First-principles data

When a neutral Mg vacancy (site 1 of 2) in Mg4CdZnO6 (space group C2/m) (24-atom cell) is calculated with TASK, the cell spin magnetic moment is 2 Bohr magnetons and the maximum spin magnetic moment on a single atom is 0.399 Bohr magnetons.
We ran N12 on the neutral cesium vacancy in Cs<sub>2</sub>KMoF<sub>6</sub> (cesium potassium molybdenum fluoride) (space group Fm-3m) (supercell of 30 atoms) and found that its cell spin magnetic moment is 8 Bohr magnetons and its maximum spin magnetic moment on a single atom is 2.407 Bohr magnetons.
When a neutral I vacancy (site 2 of 2) in NbCl2I2 (space group Immm) (40-atom cell) is calculated with rVV10, the cell spin magnetic moment is 1 Bohr magnetons and the maximum spin magnetic moment on a single atom is 0.131 Bohr magnetons.
When the neutral chlorine vacancy (site 1 of 2) in KNa<sub>2</sub>YCl<sub>6</sub> (potassium sodium yttrium chloride) (space group R3) (supercell of 30 atoms) is calculated with r²SCAN+D3(BJ), the cell spin magnetic moment is 1 Bohr magnetons and the maximum spin magnetic moment on a single atom is 0.146 Bohr magnetons.
We ran DFT (r2SCAN) on a carbon atom occupying a nitrogen lattice site (site 2 of 6) in ScGa<sub>5</sub>N<sub>6</sub> (scandium gallium nitride) (space group P3m1) (on 1 of 18 sublattice sites) and found that its cell spin magnetic moment is 1 Bohr magnetons and its maximum spin magnetic moment on a single atom is 0.370 Bohr magnetons.
When Ti substituting for Y in BaYF5 (space group P4/mmm) (1 in 4) is calculated with DFT (PBEsol), the cell spin magnetic moment is 0.999 Bohr magnetons and the maximum spin magnetic moment on a single atom is 0.912 Bohr magnetons.
When the neutral fluorine vacancy in LiRaFeF<sub>6</sub> (lithium radium iron fluoride) (space group P312) (supercell of 27 atoms) is calculated with DFT (PBEsol), the cell spin magnetic moment is 14 Bohr magnetons and the maximum spin magnetic moment on a single atom is 3.930 Bohr magnetons.
We ran rVV10 on a nitrogen atom occupying an oxygen lattice site (site 1 of 4) in ordered Mg<sub>0.5</sub>Zn<sub>0.5</sub>SnO<sub>2</sub> (space group Pm) (on 1 of 16 sublattice sites) and found that its cell spin magnetic moment is 1 Bohr magnetons and its maximum spin magnetic moment on a single atom is 0.301 Bohr magnetons.
We ran DFT (r2SCAN) on Mg substituting for In in In2MnTeO8 (space group Cmmm) (1 in 4) and found that its cell spin magnetic moment is 5 Bohr magnetons and its maximum spin magnetic moment on a single atom is 2.578 Bohr magnetons.
We ran GAM on the neutral oxygen vacancy (site 4 of 5) in Fe1 O5 P1 Zn1 (space group P-1) (supercell of 32 atoms) and found that its cell spin magnetic moment is 0.000 Bohr magnetons and its maximum spin magnetic moment on a single atom is 3.949 Bohr magnetons.
We ran rSCAN on Pb substituting for In in ScInS2 (space group R-3m) (1 in 7) and found that its cell spin magnetic moment is 1 Bohr magnetons and its maximum spin magnetic moment on a single atom is 0.320 Bohr magnetons.
We ran MS1 on the neutral vanadium vacancy in vanadium(III) chloride (space group P-31m) (supercell of 24 atoms) and found that its cell spin magnetic moment is 7 Bohr magnetons and its maximum spin magnetic moment on a single atom is 1.671 Bohr magnetons.
When a neutral O interstitial in Cs3SO4F (space group P-43m) (36-atom cell) is calculated with WC, the cell spin magnetic moment is 2 Bohr magnetons.
We ran DFT (r2SCAN) on the neutral nitrogen self-interstitial in cubic boron nitride (supercell of 54 atoms) and found that its cell spin magnetic moment is 1 Bohr magnetons and its maximum spin magnetic moment on a single atom is 0.338 Bohr magnetons.
When a beryllium atom occupying a bismuth lattice site in bismuth oxyselenide (space group I4/mmm) (on 1 of 10 sublattice sites) is calculated with DFT-LDA (remark: doubtful), the cell spin magnetic moment is 0.006 Bohr magnetons and the maximum spin magnetic moment on a single atom is 0.000 Bohr magnetons.
When a fluorine atom occupying an oxygen lattice site in Cs<sub>4</sub>RhO<sub>4</sub> (cesium rhodium oxide) (space group I4/m) (on 1 of 16 sublattice sites) is calculated with hybrid DFT (HSE06) (remark: not the ground state; doubtful: two programs disagree under PBEsol), the cell spin magnetic moment is 9 Bohr magnetons.